a bilayer of α-In2Se3 (fourfold side down) on α-In2Se3 (fourfold side up) midway between AcBbA BcCaB and AcBbA CaAbC stacking (0.5 GPa pressure applied perpendicular to the layers, first letter is the lowest site, anion sites in capitals) was studied in rev-vdW-DF2 (remark: not checked against measurements; a layer's own planes slip at some shifts, so it may keep its form only by symmetry; sensitive to the choice of valence shells), where its energy (enthalpy) relative to AcBbA BcCaB stacking equals 26.64 meV per unit cell and its van der Waals gap (distance between facing atomic planes) equals 3.075 angstrom.